First-principles data

We ran TM on a 2D sheet of Po3Bi2 (two monolayers stacked with a 180° twist, polonium above polonium) and found that its ionization energy is 4.63 eV.